First-principles data

PBEsol on HSE06 geometries predicts that the complex formed by substitutional Sc on the Hf site and a missing O atom in monoclinic HfO2 in P21/c (charge +2, spin 1/2, on the O site with 3 Hf at a mean 2.08 Å, about C1 symmetry, nucleus: O with 2 Hf at 2.04 to 2.16 Å and 1 Sc at 2.10 Å, 2.53 Å from the atom with the most spin) has an a_iso(¹⁷O) of -14.7 MHz, an A_dip(¹⁷O) (A∥ = A_iso + 2A_dip) of -24.0 MHz, a ¹⁷O NQCC of 1.94 MHz and a net spin within the atom's Voronoi cell of 0.155 electrons. rev-vdW-DF2 predicts that Hf(NMe2)4 adsorbed on bare TiC(100) (coverage 0.82 per nm², intact) (remark: the same calculation in r2SCAN+rVV10 missed its lab check) has an energy of adsorption, negative when adsorption is favorable of -2.32 eV. BEEF-vdW on rev-vdW-DF2 geometries predicts that an ordered monolayer of the silanetriol C11H27NO3Si (O-H* + R-Si(OH)3 → O-Si(OH)2R* + H2O, R = 11-aminoundecyl) on OH/NH-terminated β-Si3N4(0001) (6.0 and 6.0 nm⁻², respectively) (4 molecules per nm², 2 per cell) (remark: not checked against measurements; the silanes aren't cross-linked; the uncoated surface has a lower, rebuilt form) has a grafting energy per molecule from the vapour onto the ungrafted surface (favourable when negative) of -0.81 eV. rev-vdW-DF2 gives HCOOH adsorbed on Ir(211) already carrying 1.8 CH2CHCH2 adsorbates per square nanometre (1.09 nm² cell) a net Bader charge of the adsorbate of -0.44 e, a work-function difference between the surface with and without the adsorbate of 0.34 eV and a largest harmonic frequency of the adsorbed species of 3457 cm⁻¹. PBE0-D3(BJ)/SMD//B3LYP-D4 predicts that the aqueous reaction with reactants H2O2 and Ti(OH)(OSiH3)3 and products Ti(OH)(OOH)(OSiH3)2 and SiH3(OH) (undissociated molecules at 1 mol/L in pure water, no explicit solvent) (remark: checked against only a few measurements) has a Gibbs free energy change for the reaction at 25 °C of 17.5 kJ/mol. LC-ωPBE-D3(BJ)/SMD//B3LYP-D4 gives the aqueous cleavage of the In-O bond of In(OH)2(H2O)-OIn(OH)2(H2O) (a cluster model of In2O3) by H2PO4⁻ (3 further explicit waters, etchant at 1 mol/L, a path on which the metal first binds the new group) (remark: this method missed its lab check; the metal has fewer neighbors than in many solids, so may react far more easily than its film; the metal may hold too few waters; ωB97M-V's barriers on metals are below measured ones; forms with a further bridge, which can be much lower, were left out) a log10 of the per-bond transition state theory rate in s⁻¹ at 25 °C in 1 M etchant of 5.2. optB88-vdW//rev-vdW-DF2 gives the decomposition of surface-bound RhCl(PF3)2 to surface-bound Rh(PF3)2 and Cl on Rh(211) with 11.2 coadsorbed B atoms per nm² (1.78 nm² cell) (remark: the same calculation in rev-vdW-DF2 missed its lab check on clean surfaces' barriers; the surface itself rearranges; a bond is so stretched that an adsorbate may be little more than its pieces; it may split as it lands; only an estimate, as no saddle converged) a barrier height from the adsorbed reactant to the transition state of 0.23 eV. r2SCAN+rVV10 predicts that a bilayer of boron phosphide on MoSSe (Se-Mo-S from the bottom) with its upper layer shifted 5/6 of the cell's long diagonal from AbA Ac stacking (sites lettered from the bottom, anions in capitals, strained to a common lattice, AbA Ba is at 1/3) (remark: not checked against measurements) has an E − E(AbA Ba) of 6.39 meV per unit cell, a vertical separation between the closest atomic planes of neighboring layers of 3.572 Å and an electrostatic potential difference (vacuum above minus vacuum below) of -571.8 mV.